Calculated properties

[HSE06] monoclinic Ba2ZnAsSb in P21/m, No. 11: minimum interatomic distance = 2.378 Å
[HSE06] monoclinic Rb3BAs2 in C2/c, No. 15: minimum interatomic distance = 1.871 Å
[HSE06] monoclinic Sc2Te3 in P21/m, No. 11: minimum interatomic distance = 2.827 Å
[r²SCAN] monoclinic Pd5Ag7 in C2/m, No. 12: minimum interatomic distance = 2.802 Å
[r²SCAN] VInF3 in C2/m: minimum interatomic distance = 1.919 Å
[HSE06] beta-Ni2P2O7 (remark: not the ground state): minimum interatomic distance = 1.521 Å
[HSE06] MgCdZn3Te5 in Cm: minimum interatomic distance = 2.661 Å
[HSE06] monoclinic CaP4 in P21/c, No. 14: minimum interatomic distance = 2.167 Å